When an O atom (bonded to 4 Zn; 3.54 Å from the defect) at an O vacancy (charge +2; the missing O was bonded to 3 Zn; nearest metals Zn at 2.1 Å, Zn at 2.2 Å, Zn at 2.8 Å, Zn at 2.8 Å and Zn at 3.2 Å) in amorphous ternary oxide containing indium and zinc in a mole ratio of 1 to 2 is calculated with r2SCAN (remark: such values missed their lab check; a learned potential made the glass), the quadrupole coupling C_Q of ¹⁷O is 2.34 MHz and the field-gradient asymmetry η is 0.76.

When the reaction Si-CH3 + H2S → Si-SH + CH4 of one molecule with one Si-CH3 bond in hydrogenated amorphous silicon carbide (SiC:H) with 42% H (modelled as Si40C44H60) (at one 1.88 Å bond picked as typical, with the attacked Si bonded to 4 C, and the leaving C to 3 H and 1 Si at angles of 106°, 108° and 120° to the bond, in the product) is calculated with r2SCAN+rVV10 (remark: the glass is a bond-switching model), the distance from the attacked Si to the molecule's S is 2.18 Å.

When a Ga atom (bonded to 5 O; 3.68 Å from the defect) at an O vacancy holding one H (charge +1; as H on metal; the missing O was bonded to 3 Ga and 1 Zn; nearest metals Ga at 1.7 Å, Ga at 2.1 Å, Ga at 2.3 Å, Zn at 2.8 Å and Ga at 3.5 Å) in amorphous ternary oxide containing gallium and zinc in a mole ratio of 5 to 1 is calculated with r2SCAN (remark: not checked against measurements; a learned potential made the glass; without the cell's charged background, about 0.2 eV higher per unit of positive charge; with the core hole its sign may differ), the initial-state Ga 1s binding-energy shift (relative to its element's mean in the defect-free film) is 0.04 eV and the initial-state Ga 1s binding-energy shift (relative to the same atom without the defect) is 0.01 eV.

We ran PBEsol on rescaled r2SCAN geometries on an interstitial Cl atom (Clᵢ) in TiAlN₂ (space group No. 141) (energetically most favorable site, Cl supplied by HCl precursor, H₂ given off) (remark: not checked against measurements; the small cell strains the interstitial, raising its energy) and found that its solution energy (without zero-point energy) is 7.98 eV and its solution energy (with zero-point energy from r2SCAN) is 8.00 eV.

When an O atom (of a hydroxyl; neighbours Ga at 1.84 Å (which has 4 O), Ga at 1.92 Å (5 O); H at 0.993 Å; 0.99 Å from the defect) at interstitial H (charge +1; as a hydroxyl; nearest metals Ga at 2.3 Å, Ga at 2.4 Å, Ga at 2.6 Å, Ga at 3.3 Å and Ga at 3.3 Å) in amorphous ternary oxide containing gallium and zinc in a mole ratio of 2 to 1 (broadening = 1 eV, energy calibrated to expt. ZnO peak) is calculated with r2SCAN with a full core hole (remark: not checked against measurements; a learned potential made the glass), the peak cross-section of the O K-edge absorption (1st of 2 peaks) is 0.94 Mb and the peak cross-section of the O K-edge absorption (2nd of 2 peaks) is 1.47 Mb.

When AlH3(N(CH3)3) adsorbed on Al-terminated NiAl(100) is calculated with detailed balance with unit sticking on rev-vdW-DF2 (remark: this method missed its lab check on binding energies), the log10 of the desorption rate constant in s⁻¹ (200 °C) is -11.0, the log10 of the desorption rate constant in s⁻¹ (300 °C) is -6.0 and the log10 of the desorption rate constant in s⁻¹ (400 °C) is -2.5.

When the reaction Mo(N(CH3)2)4* → Mo(N(CH3)2)3* + N(CH3)2* on Mo(110) precovered with 5.7 CH3 per nm² (surface cell area 1.75 nm²) is calculated with harmonic transition-state theory on optB88-vdW//rev-vdW-DF2 (remark: the same calculation in rev-vdW-DF2 missed its lab check on clean surfaces' barriers; may be too fast, as any rise to the separated fragments isn't counted), the log10 of the forward rate constant in s⁻¹ (200 °C) is 7.0, the log10 of the forward rate constant in s⁻¹ (300 °C) is 7.9 and the log10 of the forward rate constant in s⁻¹ (400 °C) is 8.6.

When Al(CH₃CH(CH₂)CH₃)3Cl(a) → Al(CH₃CH(CH₂)CH₃)3(a) + Cl(a) on Al-terminated D0_23-type ZrAl₃(110) is calculated with rev-vdW-DF2 (remark: this method missed its lab check; a reactant or product has no intact minimum), the activation barrier from the adsorbed reactant is 0.41 eV.